Simulation summary

* GaB2P2Sb in No. 156, B_i^0, supercell of 24 atoms: mBEEF (remark: doubtful: the moment doesn't fit the electron count, so bands are partly filled on this k-mesh) total spin magnetic moment of the cell 0.660 μB, highest spin magnetic moment among all atomic sites 0.067 μB
* MoW3S4Se2Te2 in No. 156, As_S (site 4 of 4), substituted fraction x = 1/16: r²SCAN+D3(BJ)-ATM (remark: doubtful) total spin magnetic moment of the cell 0.240 μB, highest spin magnetic moment among all atomic sites 0.026 μB
* FeC6N6H8O2 in No. 12, S_O, substituted fraction x = 1/4: r²SCAN+rVV10 total spin magnetic moment of the cell 8 μB, highest spin magnetic moment among all atomic sites 3.687 μB
* Ga5In3P6As2 in No. 160, V_In^0 (site 2 of 3), supercell of 48 atoms: PBEsol (remark: doubtful) total spin magnetic moment of the cell 0.246 μB, highest spin magnetic moment among all atomic sites 0.062 μB
* MgAg2InF7 in Imma, Cd substituting for In, 1 in 4: SOGGA11 total spin magnetic moment of the cell 1 μB, highest spin magnetic moment among all atomic sites 0.296 μB
* monoclinic yttrium niobate, Pb_Nb, substituted fraction x = 1/4: PBEsol total spin magnetic moment of the cell 0.999 μB, highest spin magnetic moment among all atomic sites 0.139 μB
* RbK2Bi in Fm-3m, Sr substituting for Rb, 1 in 8: TASK (remark: doubtful) total spin magnetic moment of the cell 1 μB
* PtNiO3 in No. 148, F_O, substituted fraction x = 1/24: r2SCAN (remark: not the ground state; doubtful) total spin magnetic moment of the cell 17 μB